Computed values

crystal & symmetry & system & method & remark & result \\
\hline
full-Heusler TiMn2Ge & Fm-3m & (110) surface, 8.2 Å film & BEEF-vdW & doubtful & density of states within about 0.2 eV of the Fermi level 0.800 states/eV per atom; spin polarisation near the Fermi level -50.63 %; largest spin moment on one atom 2.323 μB \\
TaHf$_5$C$_6$ & C2/m, no. 12 & (010)-oriented surface, 4.9 Å film & HSEsol & doubtful: it includes the strain energy of another functional's geometry & surface energy 4.17 J/m² \\
InPdSr & Pnma, no. 62 & (001)-oriented surface, 12.7 Å film & vdW-DF-cx & doubtful: it includes the strain energy of another functional's geometry & surface energy 1.13 J/m² \\
MgVO3 & Cmcm & - & r²SCAN & - & lattice constant a 5.247 Å; lattice constant b 10.11 Å; lattice constant c 5.225 Å \\
Mn$_{12}$La & I4/mmm, no. 139 & - & r²SCAN & doubtful & density of states within about 0.4 eV of the Fermi level 0.832 states/eV per atom; spin polarisation near the Fermi level -3.66 %; largest spin moment on one atom 2.482 μB \\
Co$_3$Fe$_4$ & I4/mmm, no. 139 & (100)-oriented surface, 4.2 Å film & GGA-PBEsol & - & work function 4.03 eV \\
Ba$_3$Sb$_2$O & Pbam, no. 55 & Si atom occupying a Sb lattice site (site 1 of 2), 1 in 16 & LDA & doubtful & net spin moment of the cell 0.419 μB; largest spin moment on one atom 0.157 μB \\
In$_3$HfSc$_2$ & P4/mmm, no. 123 & (110)-oriented surface, 6.7 Å film & GGA-PBEsol & - & density of states within about 0.2 eV of the Fermi level 1.176 states/eV per atom \\
SrOs2O6 & P-31m & - & GGA-PBEsol & - & shear modulus (Hill average) 35.74 GPa; Young's modulus (Hill average) 95.85 GPa; elastic constant C11 207.7 GPa; elastic constant C12 138.6 GPa; elastic constant C13 64.78 GPa; elastic constant C33 89.57 GPa \\
4H-SiC & - & As atom occupying a C lattice site (site 2 of 2), 2.78% As & r²SCAN & - & lattice constant a 3.099 Å; lattice constant c 10.15 Å; mean distance from the doped site to its 4 nearest neighbours 2.199 Å; change in volume per atom 2.093 % \\
Y3InO & P63/mmc & Se substituting for O, 1 in 6 & LDA & doubtful: it includes the strain energy of another functional's geometry & substitution energy 4.91 eV \\
PdRuZr$_2$ & P4/mmm, no. 123 & - & LDA & - & density of states within about 0.4 eV of the Fermi level 0.876 states/eV per atom \\
GaRu$_2$V$_2$ & Cmcm, no. 63 & - & HISS & - & density of states within about 0.2 eV of the Fermi level 0.283 states/eV per atom \\
AlLi$_5$S$_4$ & P2$_1$/m, no. 11 & neutral Al self-interstitial, 40-atom cell, from the pure elements & PBEsol+D3 & doubtful: it includes the strain energy of another functional's geometry & formation energy 3.96 eV \\
SnHgLa$_4$Mg$_2$ & Pmmm, no. 47 & - & HSE & - & bulk modulus 44 GPa \\
CuCoTi$_6$ & I4/mmm, no. 139 & (100)-oriented surface, 6.3 Å film & N12 & - & calculated band gap 0.00 eV \\